Simulation summary

B8 MgTe, neutral Te self-interstitial, 48-atom host supercell, Mg-rich regime by DFT-PBEsol → defect formation energy 3.9 eV
BiSn5Na2 (I4/mmm, tetragonal) by WC → volume 27 Å³ per atom